Computed values

## Zn2CdMgO4 (space group Pm)
PBEsol results
remark: doubtful
ε(0): 9.8

## NbTiO4 (space group Cmmm)
LAK results
D(E) averaged from about 0.2 eV below to about 0.2 eV above EF: 0.556 states/eV per atom